Simulation summary

PBEsol gives In5AlP4As2 (space group Cm, no. 8) an enthalpy of formation of -0.25 eV atom⁻¹.
PBE predicts that BaSrHf2O6 (space group Cmmm, no. 65) has an enthalpy of formation of -3.31 eV atom⁻¹.
PBE gives bismuth trifluoride (BiF3) (space group P63/mmc, no. 194) an enthalpy of formation of -2.38 eV atom⁻¹. In the lab, BiF3 (phase not stated) shows a formation enthalpy of -217.6 kcal/mol (298 K).
PBE predicts that yttrium scandate (YScO3) (space group R-3c, no. 167) has an enthalpy of formation of -3.47 eV atom⁻¹.
PET-OMAD-S (machine-learned potential) gives a sheet of Re2SSe3 an enthalpy of formation of -0.30 eV atom⁻¹.
LAK gives GaAl3As3Sb (space group Ima2, no. 46) an enthalpy of formation of -0.45 eV atom⁻¹.
PET-OMat-S (machine-learned potential) predicts that TiTaCo2Al8 (space group Imm2, no. 44) has an enthalpy of formation of -0.23 eV atom⁻¹.
PBE predicts that CsRbSnI6 (space group F-43m, no. 216) has an enthalpy of formation of -1.08 eV atom⁻¹.
SevenNet-0+D3(BJ) (machine-learned potential) predicts that Ge5SiN8 (space group F-43m) has an enthalpy of formation of -0.28 eV atom⁻¹.
PBEsol gives SrVSn2Si2 (space group Amm2, no. 38) an enthalpy of formation of 0.16 eV atom⁻¹.
SevenNet-l3i5 (machine-learned potential) predicts that PbAl2HfO6 (space group Imm2) has an enthalpy of formation of -2.60 eV atom⁻¹.
r²SCAN gives PtCu (space group Amm2, no. 38) (remark: doubtful: it includes the strain energy of another functional's geometry) an enthalpy of formation of 0.02 eV atom⁻¹.
r²SCAN gives Ba3SnHf2O9 (space group P4/mmm) an enthalpy of formation of -3.26 eV atom⁻¹.
r²SCAN gives Ca6SnGeO2 (space group P4/mmm, no. 123) (remark: doubtful: it includes the strain energy of another functional's geometry) an enthalpy of formation of -1.77 eV atom⁻¹.
WC gives RuNi2Cu (space group R3m, no. 160) (remark: doubtful: it includes the strain energy of another functional's geometry) an enthalpy of formation of 0.16 eV atom⁻¹.
r²SCAN+rVV10 predicts that lead indium tantalate (Pb2InTaO6) (space group P4/mmm, no. 123) has an enthalpy of formation of -2.06 eV atom⁻¹.
PET-MAD-S 1.6 (machine-learned potential) gives Ge4SSeTe2 (space group Pm, no. 6) an enthalpy of formation of -0.09 eV atom⁻¹.
r²SCAN gives C15 TaV2 (remark: doubtful: it includes the strain energy of another functional's geometry) an enthalpy of formation of -0.12 eV atom⁻¹.
PBE+U predicts that Na4V3MnO8 (space group P-1, no. 2) has an enthalpy of formation of -2.26 eV atom⁻¹.
SevenNet-0 (machine-learned potential) predicts that MgHgNF (space group P3m1, no. 156) has an enthalpy of formation of -0.72 eV atom⁻¹.
MACE-MPA-0 (machine-learned potential) gives Cd3STe2 (space group P-3m1, no. 164) an enthalpy of formation of -0.34 eV atom⁻¹.
PBE predicts that ZrTiC (space group R3m, no. 160) has an enthalpy of formation of -0.65 eV atom⁻¹.
r²SCAN gives In7As6Sb (space group I-4m2, no. 119) (remark: doubtful: it includes the strain energy of another functional's geometry) an enthalpy of formation of -0.36 eV atom⁻¹.
PBEsol predicts that In2GaBTe6 (space group P-6m2, no. 187) has an enthalpy of formation of 0.19 eV atom⁻¹.
WC predicts that NaAlSi (space group P4/nmm, no. 129) has an enthalpy of formation of -0.11 eV atom⁻¹.
SevenNet-0 (machine-learned potential) predicts that GeZn2O3 (space group Cm, no. 8) has an enthalpy of formation of -1.28 eV atom⁻¹.
PBE+U predicts that NiAs2O4 (space group P42/mbc, no. 135) has an enthalpy of formation of -1.55 eV atom⁻¹.
MS2 gives MoAg (space group Cmme, no. 67) (remark: doubtful: it includes the strain energy of another functional's geometry) an enthalpy of formation of 0.26 eV atom⁻¹.
PET-OMat-S+D3(BJ) (machine-learned potential) predicts that Y2Sc3N5 (space group R-3m, no. 166) has an enthalpy of formation of -2.01 eV atom⁻¹.
PBE gives Zr2CoP2 (space group P63/mmc) an enthalpy of formation of -1.23 eV atom⁻¹.
RPBE predicts that ZrVC2 (space group P4/mmm, no. 123) has an enthalpy of formation of -0.51 eV atom⁻¹.
PBEsol gives GaAlO3 (space group Pm-3m, no. 221) an enthalpy of formation of -1.66 eV atom⁻¹.